Simulation summary

[r²SCAN+rVV10] In15GaBi4 (space group P4/mmm): DOS(EF) = 0.45 per eV per atom
[r2SCAN meta-GGA] V2Ni3Pt4 (space group #12): N(EF) including spin-orbit coupling = 0.84 per eV per atom, cohesive energy including spin-orbit coupling = 5.25 eV per atom